According to HLE17, a two-dimensional structure of GeBiSbTe4 (+1.2% biaxial strain in its plane) (remark: doubtful) has an ionisation energy of 6.54 eV. At the GGA-PBEsol level, a sheet of NbSe2Cl2 (-2% uniaxial strain in its plane, at right angles to a shortest lattice vector) shows an ionisation energy of 5.24 eV. At the GGA-PBEsol level, a two-dimensional structure of ordered GaTe0.5Se0.5 (remark: doubtful) shows an ionisation energy of 5.39 eV. At the r2SCAN meta-GGA level, a two-dimensional structure of CdGe5O6 (remark: doubtful) shows an ionisation energy of 4.98 eV. According to GGA-PBEsol, a two-dimensional structure of ordered ZrS0.5Se1.5 has an ionisation energy of 5.62 eV. At the rev-vdW-DF2 level, a two-dimensional structure of WMo2S6 (+3% biaxial strain in its plane) shows an ionisation energy of 5.82 eV. According to r2SCAN meta-GGA, a two-dimensional structure of InTe has an ionisation energy of 5.65 eV. At the GGA-PBEsol level, a two-dimensional structure of Pt3S2Te2Se2 shows an ionisation energy of 5.15 eV.